Simulation summary

Task: estimate the r²SCAN+D3(BJ) result for a sheet of Ga4TeSeS2 in Cm (2 layers).
Answer: mean nearest-neighbour distance 2.423 Å, z_max − z_min of the atomic positions 12.89 Å and avg. interlayer spacing 8.037 Å

Task: estimate the DFT (PBE) result for the (110) surface of PtNiGe2 in Pmc21 (12.4 Å film).
Answer: mean nearest-neighbour distance 2.410 Å, height difference between the highest and lowest nuclei in the film 11.30 Å and closest atom–atom distance 2.317 Å